cubic Ag3(SO4)F (P-43m) by r2SCAN meta-GGA -> E_hull 7 meV atom⁻¹, cohesive energy of the solid 3.66 eV per atom, density ρ 5.85 g/cc